Computed values

formula & symmetry & case & theory & result \\
\hline
Ir3NiSi8 & Pmmm & - & MACE-MPA-0 (machine-learned potential) & frequency of the lowest Γ-point optical mode (negative values denote imaginary frequencies) 61.17 1/cm \\
ordered PbSe0.5Te0.5 & P3m1 & - & LDA & frequency of the lowest Γ-point optical mode (negative values denote imaginary frequencies) 29.69 1/cm \\
PtSe2 & - & sheet, +0.75% biaxial strain in its plane & PBEsol & frequency of the lowest Γ-point optical mode (negative values denote imaginary frequencies) 177.9 1/cm \\
Mo4SSe5Te2 & Pm & - & PET-OMAD-S+D3(BJ) (machine-learned potential) & frequency of the lowest Γ-point optical mode (negative values denote imaginary frequencies) 33.40 1/cm \\
Hf2PbSiO8 & I-4m2 & - & PBE & frequency of the lowest Γ-point optical mode (negative values denote imaginary frequencies) -86.69 1/cm; mean high-frequency relative permittivity 4.913; mean long-wavelength refractive index 2.216 \\
NaLiCu2O4 & P-1 & - & MACE-MPA-0 (machine-learned potential) & frequency of the lowest Γ-point optical mode (negative values denote imaginary frequencies) 115.5 1/cm \\
vacancy-ordered double perovskite Cs2HfCl6 & - & - & PBEsol & frequency of the lowest Γ-point optical mode (negative values denote imaginary frequencies) 51.44 1/cm \\
TiAl2 & Fm-3m & - & EAM (force field) & frequency of the lowest Γ-point optical mode (negative values denote imaginary frequencies) 191.2 1/cm \\